First-principles data

With TPSS, we obtain for the OsBiSe(010) surface (#14) (12.8 Å thick film) an IP of 4.5 eV.
With r2SCAN meta-GGA, we obtain for substitutional Ni on the vanadium site (Ni_V) in wakefieldite (YVO4) (sublattice concentration 1/8) a ΔE_sub of 9.5 eV.
With HSEsol+SOC, we obtain for the (110) surface of MgTaRh2 (P4/mmm) (4.3 Å film) (remark: doubtful: it includes the strain energy of another functional's geometry) a surface energy γ of 2.0 J/m^2.
With mBEEF, we obtain for the (10-10) surface of SrMgGa4 (P6/mmm) (11.8 Å film) (remark: doubtful: it includes the strain energy of another functional's geometry) a surface energy γ of 0.9 J/m^2.
Calculations on the Sn2HgBi2(001) surface (#2) (17.2 Å thick film) with HSE06 hybrid DFT yield a calculated bandgap of 0.0 eV.
With AM05, we obtain for Pb substituting for Pt in PtTe2 (P-3m1) (1 in 9) (remark: doubtful: it includes the strain energy of another functional's geometry) a ΔE_sub of 1.8 eV.
Calculations on the Y3MnAl3Ge2(10-10) surface (#189) (6.0 Å thick film) with r2SCAN meta-GGA (remark: not the ground state) yield a net spin moment of 0.4 μB per atom.
Calculations on substitutional O on the F site (OF) (site 1 of 2) in In2TiF6 (#12) (sublattice concentration 1/18) with r2SCAN meta-GGA (remark: doubtful: it includes the strain energy of another functional's geometry) yield a ΔE_sub of 1.3 eV.
With DFT (PBEsol), we obtain for Ti5Nb (#38) an E_form of 0.0 eV atom⁻¹.
With DFT (PBEsol), we obtain for a neutral Mg-on-Ni antisite in MgNi4As2 (P42/mnm) (28-atom cell, from the pure elements) a formation energy E_f of 0.5 eV.
Calculations on AuBS2 (P21) with DFT-LDA (remark: doubtful) yield an electron effective mass m* of 0.60 m_0.
With r2SCAN+rVV10, we obtain for substitutional Y on the Ti site (YTi) in Heusler TiCo2Al (sublattice concentration 1/8) a ΔE_sub of 2.2 eV.
Calculations on a neutral Ta-site vacancy (VTa) (site 5 of 8) in Ta11Mo5 (#6) (32-atom supercell) with DFT (PBEsol) yield an average DOS within approximately ±0.4 eV of the Fermi level of 0.945 states/eV per atom.
With HSE06 hybrid DFT, we obtain for the Y5PdAl4(110) surface (#123) (10.0 Å thick film) a workfunction of 3.3 eV.
With r2SCAN+D3(BJ), we obtain for Ga8BiSe7 (#12) (close dopant pair) (remark: doubtful) a pair interaction energy (negative = attractive) of -0.536 eV.
Calculations on substitutional I on the Br site (IBr) in Ag3Br2Cl2 (#2) (sublattice concentration 1/10) with WC yield an average DOS within approximately ±0.4 eV of the Fermi level of 0.468 states/eV per atom.
Calculations on Mg2HfZr3In2 (#69) with DFT (PBEsol) yield a bulk modulus B of 90 GPa.
Calculations on a thin film exposing the (100) face of YbRu2Si2 (ca. 8 Å thick, outermost ruthenium exchanged for iron) with DFT (PBEsol) yield a spin polarisation near the Fermi level of -45.07 % and a largest local spin magnetic moment μ_spin of 1.940 μB.
With TASK, we obtain for KIrSe2 (R-3m) a harmonic average of the effective mass of holes over crystal directions of 0.851 m_0.
Calculations on substitutional Te on the Se site (TeSe) in MnFe3Se4 (#111) (sublattice concentration 1/16) with GAM (remark: doubtful: it includes the strain energy of another functional's geometry) yield a ΔE_sub of 0.5 eV.
Calculations on the MoAl(100) surface (#129) (8.0 Å thick film) with HSE06 hybrid DFT yield an average DOS within approximately ±0.2 eV of the Fermi level of 0.747 states/eV per atom.
With HSE06 hybrid DFT, we obtain for the Mg2IrZn2(110) surface (#15) (8.5 Å thick film) (remark: doubtful: it includes the strain energy of another functional's geometry) a surface energy γ of 1.0 J/m^2.
With HSE03, we obtain for Mg3Si2 (P4/mbm) an average DOS within approximately ±0.4 eV of the Fermi level of 0.236 states/eV per atom.
With r2SCAN meta-GGA, we obtain for Hf2SnS5Te (#156) an average DOS within approximately ±0.4 eV of the Fermi level of 0.124 states/eV per atom.
Calculations on the Au2Ag3(010) surface (#71) (4.1 Å thick film) with DFT (PBEsol) yield an average DOS within approximately ±0.2 eV of the Fermi level of 0.338 states/eV per atom.
Calculations on In2Al2SeS3 (#8) with SevenNet-0 (machine-learned potential) yield an ω_max(Γ) of the simulation cell of 450.5 cm-1.
With r2SCAN meta-GGA, we obtain for the Ca4In3(10-10) surface (#148) (8.3 Å thick film) an average DOS within approximately ±0.2 eV of the Fermi level of 0.606 states/eV per atom.
With HSE06 hybrid DFT, we obtain for the HfGeO4(010) surface (#18) (10.0 Å thick film) a conduction band minimum below the vacuum level of 2.9 eV.
Calculations on Cs4LiAg3Ti2Te8 (C2) with DFT (PBEsol) yield a density of 5.258 g/cm3, a mean distance to the closest neighbouring atom of 2.916 angstrom, a lattice constant a of 12.86 angstrom, a unit-cell parameter b of 13.06 angstrom, a unit cell dimension c of 8.107 angstrom and an angle between the a and c axes of the conventional cell of 113.4 degrees.
With vdW-DF2, we obtain for Cs2TaBr4I2 (#139) an average DOS within approximately ±0.4 eV of the Fermi level of 0.812 states/eV per atom.
Calculations on the TaNbPd(100) surface (#129) (4.9 Å thick film) with HSE06 hybrid DFT yield a workfunction of 3.9 eV.
With WC, we obtain for the AlP(001) surface (#136) (3.9 Å thick film) (remark: doubtful: it includes the strain energy of another functional's geometry) a surface energy γ of 0.8 J/m^2.